DFT results

r2SCAN on HSE06 geometries gives a defect pair of Sc replacing Al and Li replacing Al in w-aluminum nitride (charge +1, spin 3/2, about Cs symmetry, nucleus: Al with 4 N at 1.87 to 1.89 Å, 3.81 Å from the atom with the most spin, mean of 2 alike) (remark: the isotropic part lacks core polarization) a ²⁷Al isotropic hyperfine coupling constant of -8.53 MHz and a ²⁷Al anisotropic hyperfine constant b (A∥ = a + 2b) of 0.31 MHz.

DD-PBE0 on HSE06 geometries predicts that Si on Al's site next to Y on Al's site in α-Al2O3 [R-3c] (charge 0, spin 1/2, about C3 symmetry, nucleus: Al with 6 O at 1.77 to 2.11 Å, 2.91 Å from the atom with the most spin, mean of 3 alike) (remark: this charge is never the stable one; the isotropic part lacks core polarization) has a ²⁷Al isotropic hyperfine coupling constant of -3.99 MHz and a ²⁷Al anisotropic hyperfine constant b (A∥ = a + 2b) of 0.57 MHz.